Formula & Symmetry & Theory & E(VB) − E(VB−1) [eV] \\
\hline
monoclinic Tb$_{2}$Li$_{3}$SbS$_{6}$ & C2/m & r2SCAN & 0.94 \\
trigonal CdLaKBr$_{6}$ & P$\bar{3}$1c & r2SCAN+rVV10 & 0.00 \\
monoclinic GaNaH$_{3}$BP$_{2}$O$_{10}$ & C2/c & r2SCAN & 0.00 \\
monoclinic NpRb$_{3}$Cs$_{2}$O$_{6}$ & C2/m & r2SCAN & 0.00 \\
monoclinic Cs3I6KRb2 & C2/m & r2SCAN+rVV10 & 0.00 \\
monoclinic C$_{10}$H$_{19}$N$_{2}$O$_{4}$P & P2$_{1}$ & r2SCAN+rVV10 & 0.00 \\
rhombohedral Mg$_{3}$LaP$_{3}$ & R$\bar{3}$ & r2SCAN & 0.13 \\
Rb3TeS2 & P-62m & r2SCAN+rVV10 & 0.00 \\
tetragonal Co$_{4}$BaSb$_{2}$O$_{12}$ & I4/m & r2SCAN+U & 0.00 \\
monoclinic AlZnBaF$_{7}$ & P2$_{1}$/c & r2SCAN & 0.00 \\
NaVMoO6 & Cm & r2SCAN & 0.09 \\
Nb2CoIrSn2 & Pm & r2SCAN & 0.00 \\